rubidium bismuth molybdate in P2₁/c by r2SCAN meta-GGA -> electron effective mass 2.80 mₑ
Fr2NaPuI6 in Fm-3m by r2SCAN+U -> Pu atomic magnetic moment μ(Pu) 4.91 μB
Ag₇Ge in Fm3̄m by r2SCAN meta-GGA -> interband contribution to ε_2 at 3 eV 3.0, interband contribution to ε_2 at 5 eV 4.1
SrMg₉Pt₂ in I4₁/amd by r2SCAN meta-GGA -> interband contribution to ε_2 at 3 eV 6.7, interband contribution to ε_2 at 5 eV 2.8